Simulation summary

r2SCAN gives monoclinic Ca3Pd7Sb4 in #12 a N(EF) of 0.39 per eV per atom.